Formula & Space group & System & Functional & Remark & Result \\
\hline
quartz (silicon dioxide) & P3$_2$21 & C$_{Si}$–V$_{O}$ complex, total magnetization (μB): 0 for q = +2, 1 for q = +1, metastable minimum for q = +2 & HISS & one charge is never the lowest (negative U); this method missed its lab check & (2+/+) thermodynamic transition level above the valence band edge 3.80 eV; (2+/+) thermodynamic transition level below the conduction band edge 5.17 eV \\
amorphous In-Ga oxide (In:Ga = 3:1) & - & O atom (bonded to 3 In; 2.53 Å from the defect) at an O vacancy holding two H (charge 0; as two H on metals; the missing O was bonded to 3 In and 1 Ga; nearest metals In at 2.1 Å, Ga at 2.2 Å, In at 2.3 Å, In at 2.4 Å and In at 3.3 Å) & LAK on r2SCAN geometries & such values missed their lab check; a learned potential made the glass & electric quadrupole coupling constant C_Q of the O-17 nucleus 5.58 MHz \\
Ta$_4$N$_5$ & I4/m & point defect O$_{i}$, 1 bar O$_2$ atmosphere, in the absence of compound formation & PBEsol on rescaled r2SCAN geometries & not checked against measurements & log₁₀ c$_{eq}$ (dissolved O atoms per host atom, T = 100 °C) -20.2; log₁₀ c$_{eq}$ (dissolved O atoms per host atom, T = 400 °C) -13.4; log₁₀ c$_{eq}$ (dissolved O atoms per host atom, T = 800 °C) -10.3 \\
w-aluminum nitride & - & point defect Cr$_{Al}$, charge +1, spin 1, about C3v symmetry, nucleus: Al with 4 N at 1.88 to 1.93 Å, 3.11 Å from the atom with the most spin, mean of 3 alike & r2SCAN on HSE06 geometries & the isotropic part lacks core polarization & isotropic component of the aluminum-27 hyperfine interaction 6.05 MHz; ²⁷Al anisotropic hyperfine constant b (A∥ = a + 2b) 0.90 MHz \\
SiO$_2$/GaN stack with interfaces on the polar GaN faces & - & Ga atom (bonded to 1 F at 1.76 Å and 3 N at 1.91 to 1.94 Å; bonded to the added F; 0.9 Å into the GaN from the interface at the Ga face (0001) of GaN) at a Ga dangling bond (backed by three N) with added F (charge 0; at the interface at the Ga face (0001) of GaN) in a stack & HSE06 ΔSCF & atoms' shifts narrowly missed their lab check; one small model of the interface & Ga 2p chemical shift relative to the same atom in the absence of the defect 0.34 eV \\
formation of Sc(SiHBrCl)Br$_2$ from ScBr$_3$ and SiHCl via gas-phase insertion & - & - & ωB97X-D3(BJ) & a species has a lower isomer; the bond is only partly broken in the product & Sc···Br separation in the product after cleavage of this bond 2.59 Å; product Mayer bond order for the broken scandium–bromine bond 0.60; r(Sc–Si) for the bond formed in the product 2.62 Å; Mayer's bond order for the new scandium-silicon bond in the reaction product 0.73; r(Si–Br) for the bond formed in the product 2.44 Å; Mayer's bond order for the new silicon-bromine bond in the reaction product 0.71 \\
non-crystalline HfO$_2$ carrying 6.7 OH per nm² of surface & - & F atom (in CHF2; bonded to C) of reacted CF2 (turned into CHF2 (with H from the slab, on Hf and O)), θ = 0.84 nm⁻² & r2SCAN ΔSCF on r2SCAN+rVV10 geometries & its lab check passed, but had no case like this; one small patch, and a learned potential made the glass; other products may be lower & BE(F 1s) relative to E$_{vac}$ of the surface prior to adsorption (single-line experimental calibration) 691.46 eV \\
Zn-Ti co-doped wurtzite AlN with 8.33% Zn and 8.33% Ti on the cation sites & - & (0001) film, biaxial strain ε = +1%, one Al$_{40}$Zn$_4$Ti$_4$N$_{48}$ quasirandom cell, lowest-lying unconstrained +P to −P path found, 48 f.u. & r2SCAN+rVV10 & not checked against measurements & ΔE$_{sw}$ (switching barrier) 77.5 meV per formula unit \\
Si(100)-(2×1):H (one H per dimer atom) & - & reaction Si-H* + Si3H8 → Si-SiH2(SiH3)* + SiH4 (ligand exchange on a hydrogen-ended surface), cell area 1.18 nm² & HSE06-D3(BJ)//r2SCAN+rVV10 & not checked against measurements & activation energy from the adsorbed state 2.24 eV; transition state energy E$_{TS}$ referenced to the non-interacting reactants 1.57 eV; transition-state energy relative to the adsorbed products 2.36 eV; effective activation barrier E$_{eff}$ (maximum height of any state above any preceding state, desorption included) 2.24 eV \\
interstitial Ag near the interface of amorphous Al2O3 on amorphous InGa3Zn2O8 & - & 1.5 Å into the amorphous InGa3Zn2O8 from interface 2, bonded to 4 O at charge +3, bonded to 3 O + 1 Zn at charge +1 & HISS & one site in one model; shallow levels aren't counted; includes a wider rearrangement of the stack; the defect moves or rebonds away from this site & stable charge state q at E$_F$ = E$_V$ (amorphous InGa$_3$Zn$_2$O$_8$) 3 e; q at E$_F$ = E$_{CBM}$ of amorphous InGa$_3$Zn$_2$O$_8$ 1 e \\
the reaction 3 MoO2Br2(g) + 4 NH3(g) → Mo(s) + 2 MoOBr3(g) + 2 H2(g) + 2 N2(g) + 4 H2O(g) & - & - & r2SCAN+rVV10//rev-vdW-DF2 & this method missed its lab check, putting depositions too far uphill & E$_{elec}$(products) − E$_{elec}$(reactants) 3.84 eV; ΔG$_{rxn}$ (200 °C, each gas at 1 bar) 1.27 eV; ΔG$_{rxn}$ (300 °C, each gas at 1 bar) 0.84 eV; ΔG$_{rxn}$ (400 °C, each gas at 1 bar) 0.40 eV \\
Ga$_2$O$_3$ with an amorphous structure & - & O atom (bonded to 3 Ga; 3.60 Å from the defect) at an O vacancy holding one H (charge -1; as H on metal; the missing O was bonded to 3 Ga; nearest metals Ga at 2.0 Å, Ga at 2.0 Å, Ga at 2.6 Å, Ga at 2.7 Å and Ga at 3.0 Å) & HSE06 on r2SCAN geometries & such values missed their lab check; a learned potential made the glass; metals trap two of the electrons & electric quadrupole coupling constant C_Q of the O-17 nucleus 4.68 MHz \\
amorphous In-Ga oxide (In:Ga = 1:2) & - & Ga atom (bonded to 4 O; to 5 O without the defect; 2.23 Å from the defect) at an O vacancy holding one H (charge -1; as H on metal; the missing O was bonded to 1 In and 3 Ga; nearest metals Ga at 1.7 Å, Ga at 1.9 Å, Ga at 2.2 Å, In at 2.5 Å and Ga at 3.4 Å) & DFT (r2SCAN) & such values missed their lab check; a learned potential made the glass; it may ionize in a larger cell; metals trap two of the electrons, and in HSE06 such forms are almost never as stable as charge +1 & NQCC C_Q for Ga-71 20.4 MHz; quadrupolar asymmetry parameter η$_Q$ 0.79 \\
amorphous Ga-Zn oxide (Ga:Zn = 1:2) & - & O atom (bonded to 1 Ga and 3 Zn; to 1 Ga and 2 Zn without the defect; 2.97 Å from the defect) at an O vacancy (charge 0; the missing O was bonded to 1 Ga and 2 Zn; nearest metals Zn at 1.3 Å, Ga at 1.6 Å, Zn at 1.7 Å, Zn at 3.4 Å and Ga at 3.5 Å) & DFT (r2SCAN) & not checked against measurements; a learned potential made the glass; with the core hole its sign may differ & initial-state chemical shift of the O 1s binding energy from its mean in the defect-free film -0.14 eV; initial-state O 1s core-level binding energy shift relative to the same atom in the defect-free structure -0.12 eV \\
antiferrodistortive STO & - & substitutional vanadium impurity at the Ti site, charge -1, spin 1, about C1 symmetry, nucleus: Ti with 6 O at 1.84 to 2.04 Å, 3.85 Å from the atom with the most spin & PBEsol on HSE06 geometries & some of the distortion may be the host's own & net unpaired spin inside the atomic Voronoi polyhedron 0.071 electrons \\
transition state of the gas-phase protolysis Ti(N(CH3)2)4 + CH3CH(CH3)OH → Ti(CH3CH(CH3)O)(N(CH3)2)3 + HN(CH3)2 & - & on the S = 0 spin surface & ωB97X-D3(BJ) & - & H···N separation in the nascent bond 1.42 Å; MBO of the forming H–N bond 0.27 \\
polar orthorhombic (Pca21) ZrO2 with Zn on 6.25% of the cation sites and W on 6.25% of the cation sites & - & stress-free, one quasi-random Zr28Zn2W2O64 cell, uniform polarization reversal through the tetragonal structure & DFT (r2SCAN) & the same calculation in r2SCAN+rVV10 missed its lab check; real films switch at far lower fields & E$_c$,int from the path's maximum slope, forward direction 6.1 MV/cm; E$_c$,int from the path's maximum slope, backward direction 6.2 MV/cm \\
Al$_2$O$_3$ on (0001) GaN & - & O atom (bonded to 3 Al at 1.78 to 1.85 Å; 3.5 Å from the defect's centre; 1.4 Å into the amorphous Al2O3 from the interface at the N face (000-1) of GaN) at an N dangling bond (backed by three Ga) with O in place of the N (charge 0; 1.2 Å into the GaN from the interface at the N face (000-1) of GaN) in a stack & hybrid DFT (HSE06) & one small model of the interface; the glass has partly ordered & ground-state IAO charge of O -0.88 e \\
gas-phase dissociation CoCl2(NCMe) → CoCl2 + MeCN & - & NCMe: acetonitrile & CCSD(T)//ωB97X-D3(BJ) & not checked against measurements & dissociation energy at 0 K 0.93 eV \\
van der Waals heterostructure of monolayer GaS on polar monolayer Ga$_2$Te$_3$ (α-In$_2$Se$_3$ structure) & - & 2×2/(√3×√3)R30°, strained polar layer, change when its dipole is switched from away from GaS to toward it & r2SCAN+rVV10 & not checked against measurements & energy change per unit area 0.58 meV/Å^2; ESP step change (top-side vacuum minus bottom-side vacuum) 1.664 V; atom-averaged electrostatic potential shift, GaS minus polar layer 0.811 V \\
stibnite Sb2S3 & Pnma & Mg on Sb's site, on the 4c site with 6 S neighbours at a mean 2.84 Å & hybrid DFT (HSE06) & not checked against measurements & highest thermodynamically stable charge state 1 e; minimum stable charge q$_{min}$ -1 e \\
wet-chemical cleavage of Si(OSiH$_3$)(SiH$_3$)$_2$-H at the Si-H bond by OH⁻ together with N(CH$_3$)$_4$⁺ in aqueous medium, as a model of native oxide on Si & - & reactants plus 3 explicit H2O, preformed etchant complex conc. 1 M, associative mechanism & ωB97M-V/SMD//B3LYP-D4 & this method missed its lab check; no saddle was found, so a constrained structure stands in for it & electronic energy of the second transition state (Si–H bond breaking) with respect to the isolated reactants -30.3 kJ/mol \\
niobium metal & Im$\bar{3}$m & Ge_Nb at the 1/2⟨111⟩ screw dislocation, Burgers vector b = 1/2⟨111⟩, ξ = ⟨111⟩, linear defect density of 1 per 8.5 Å & r2SCAN on PBEsol geometries & this method missed its lab check in other metals & dislocation binding energy E$_b$ (E$_b$ > 0 means attraction) 0.20 eV \\
the reaction Si2H6* → 2 SiH3* on Si-terminated NiSi2(111) precovered with 15.6 Ni per nm² & - & 1.15 nm² cell & harmonic transition-state theory on r2SCAN+rVV10//rev-vdW-DF2 & the same calculation in rev-vdW-DF2 missed its lab check on clean surfaces' barriers; the surface itself rearranges; an adsorbate has partly split & log10 k$_f$(200 °C) in s⁻¹ 9.6; log10 k$_f$(300 °C) in s⁻¹ 10.3; log10 k$_f$(400 °C) in s⁻¹ 10.8 \\